Crystal & Symmetry & Case & Functional & Formation energy [eV] \\
\hline
Au$_{12}$AgIn$_{3}$ & Amm2 & neutral vacant indium site ($\mathrm{Va_{In}}$) (site 2 of 2), 32-atom cell, from the pure elements & r²SCAN & 1.10 \\